Computed values

With PBEsol, harmonic, we obtain for orthorhombic Pt1 Rh1 Sn1 (Pnma, no. 62) (element: Sn) a lowest Γ-point optical phonon frequency (PBEsol, negative if imaginary) of 51 cm⁻¹, a GGA-PBEsol frequency of the top Gamma-point phonon excluding the LO shift of 208 cm⁻¹, a PBEsol frequency of the softest cell-doubling mode (negative values denote imaginary modes) of 30 cm⁻¹, a most negative phonon frequency (PBEsol, 0 if no imaginary modes) of 0 cm⁻¹, an ω_max (PBEsol phonons) of 217 cm⁻¹ and a PBEsol mean phonon frequency ⟨ω⟩ of 129 cm⁻¹. Calculations on orthorhombic Al1 Na1 S1 Se1 (Ima2, no. 46) (element: Na) with PBEsol, harmonic yield a lowest Γ-point optical phonon frequency (PBEsol, negative if imaginary) of 43 cm⁻¹, a GGA-PBEsol frequency of the top Gamma-point phonon excluding the LO shift of 460 cm⁻¹, a PBEsol frequency of the softest cell-doubling mode (negative values denote imaginary modes) of 38 cm⁻¹, a most negative phonon frequency (PBEsol, 0 if no imaginary modes) of 0 cm⁻¹, an ω_max (PBEsol phonons) of 485 cm⁻¹ and a PBEsol mean phonon frequency ⟨ω⟩ of 196 cm⁻¹. Calculations on cubic Ge1 Pd1 S1 (P2_13, no. 198) with PBEsol, harmonic yield a lowest Γ-point optical phonon frequency (PBEsol, negative if imaginary) of 110 cm⁻¹, a GGA-PBEsol frequency of the top Gamma-point phonon excluding the LO shift of 329 cm⁻¹, a PBEsol frequency of the softest cell-doubling mode (negative values denote imaginary modes) of 73 cm⁻¹, a most negative phonon frequency (PBEsol, 0 if no imaginary modes) of 0 cm⁻¹, an ω_max (PBEsol phonons) of 340 cm⁻¹ and a PBEsol mean phonon frequency ⟨ω⟩ of 213 cm⁻¹. With PBEsol, harmonic, we obtain for cubic Os2 Sb1 Sc1 (Fm-3m, no. 225) (element: Sb) a lowest Γ-point optical phonon frequency (PBEsol, negative if imaginary) of 163 cm⁻¹, a GGA-PBEsol frequency of the top Gamma-point phonon excluding the LO shift of 274 cm⁻¹, a PBEsol frequency of the softest cell-doubling mode (negative values denote imaginary modes) of 106 cm⁻¹, a most negative phonon frequency (PBEsol, 0 if no imaginary modes) of 0 cm⁻¹, an ω_max (PBEsol phonons) of 330 cm⁻¹ and a PBEsol mean phonon frequency ⟨ω⟩ of 175 cm⁻¹.